DFT results

r²SCAN run on zinc-blende BP in F-43m, Ge-on-B substitution finished: d_min(Ge–P), q = +1 = 2.19 Å, Δr(Ge) from the lattice site, q = +1 = 0.03 Å